According to CHGNet 0.3.0 (machine-learned potential), Pb₃Cd₃Sb₂WO₁₄ (space group P321, no. 150) (remark: without LO-TO splitting) has a highest zone-center phonon frequency of 699 cm-1. According to DFT-PBE, Pb₃ZrHf₂O₉ (space group P3̄m1, no. 164) (remark: doubtful) has a hole mass (harmonic mean over directions) of 1.642 m_e.